Computed values

- oxygen vacancy with 2 incorporated hydrogen atoms near the interface of amorphous ZrO2 on amorphous Al2O3, z = 0.1 Å into amorphous Al2O3, with z = 0 at interface 1: r²SCAN (remark: one site in one model; the passivant doesn't stay bonded at the defect; the defect moves or rebonds away from this site; its depth differs with its charge; the same calculation in HSE06 missed its lab check) defect level (+4/0) above EV of a-ZrO2 2.67 eV